Ti3Sc2N4 (space group P-3m1) (+2% (0001) biaxial strain, out-of-plane dimension fixed) was studied in PBEsol, where its computed energy band gap equals 0.0 eV.
SnGe4SSe4 (space group R3m) was studied in HSE06, where its computed energy band gap equals 0.6 eV.
CB4Cl6O (space group R3m) (+1.5% shear strain between [0001] and [11-20]) was studied in DD-RSH-CAM, where its computed energy band gap equals 7.7 eV.
Hf2CoSi2 (space group C2/m) (-1.5% biaxial strain in the (001) plane) was studied in PBEsol, where its computed energy band gap equals 0.0 eV.
Within HSE06, AuGe4 (space group Ccce) is found to have a computed energy band gap of 0.0 eV.
Within HSE12s, Pd4Fe3 (space group C2/m) is found to have a computed energy band gap of 0.0 eV.
SnNa2MgSe4 (space group I-4) was studied in MN15, where its computed energy band gap equals 3.9 eV.
PtCo (space group R-3m) (on the lattice of PtRu) was studied in BEEF-vdW, where its computed energy band gap equals 0.0 eV. Measurements on unstrained PtCo (phase not stated) find a band gap of 0 eV (metallic, no gap).
Fe3As2O8 (space group P-1) (-1% biaxial strain in the (001) plane) was studied in HISS, where its computed energy band gap equals 3.8 eV.
Within PBEsol, Cs2AgCoCl6 (space group P-3m1) (on the lattice of Rb2AgCoCl6) is found to have a computed energy band gap of 0.8 eV.
Within HSE06+D3(BJ), C5H5ClIP (space group P21/m) is found to have a computed energy band gap of 3.9 eV.
La2YCu3O6 (space group C2/m) (+1.5% biaxial strain in the (001) plane) was studied in LDA, where its computed energy band gap equals 2.5 eV.